First-principles data

Calculations on Pd5V (Cmmm) with PBEsol yield a density of states within about 0.2 eV of the Fermi level of 1.033 states/eV per atom, a spin polarisation near the Fermi level of 24.87 %, a shear modulus (Hill average) of 80.47 GPa, a Young's modulus (Hill average) of 214.1 GPa, a largest spin moment on one atom of 0.541 μB and a Poisson's ratio (Hill average) of 0.330.